DFT results

trigonal K3PdAu5 [P-3m1, No. 164] by r2SCAN meta-GGA → bulk modulus 67 GPa
orthorhombic Y2BiSe4 [Imma, No. 74] by r2SCAN meta-GGA → bulk modulus 46 GPa
Cu2HgSnSe2S2 [C2] by r2SCAN meta-GGA → bulk modulus 65 GPa
monoclinic molybdenum(IV) oxide [P2_1/c, No. 14] by GGA-PBEsol → bulk modulus 280 GPa
Mn4Fe3Co8Al [Pm-3m] by r2SCAN meta-GGA → bulk modulus 193 GPa
rhombohedral HfTa3O6 [R-3, No. 148] by r2SCAN meta-GGA → bulk modulus 158 GPa
orthorhombic cadmium metavanadate [Cmce, No. 64] by r2SCAN+D4 → bulk modulus 40 GPa
tetragonal W5Cu2Al13 [I4/m, No. 87] by r2SCAN meta-GGA → bulk modulus 168 GPa
triclinic ferrous molybdate [P-1, No. 2] by r2SCAN+U → bulk modulus 133 GPa
tetragonal CoMnSe2 [P-4m2, No. 115] by r2SCAN meta-GGA → bulk modulus 57 GPa
Er3AsSeS [Imm2] by r2SCAN+rVV10 → bulk modulus 97 GPa
rhombohedral K4Pt [R-3m, No. 166] by r2SCAN+rVV10 → bulk modulus 7 GPa